DFT results

CuY6Br10 (P-1) by r2SCAN+rVV10 -> electric field gradient Vzz at Cu -0.80 ×10²¹ V/m², asymmetry parameter η of the Cu EFG tensor 0.71, Cu quadrupolar coupling constant CQ (absolute value) 4.25 MHz, highest pure quadrupole resonance frequency of copper 2.30 MHz
VF4 (Pbam) by HSE -> calculated minimum direct band gap 4.12 eV